{"compound": "Pd6AgBi", "space_group": "#123", "method": "PET-OMat-S (machine-learned potential)", "elastic tensor component C44 [GPa]": 49.55, "polycrystalline Poisson's ratio ν (Hill average)": 0.390, "speed of sound (longitudinal, polycrystalline) [km/s]": 3.838, "aggregate shear-wave velocity VS [km/s]": 1.630, "elastic Debye temperature θD [K]": 214.5}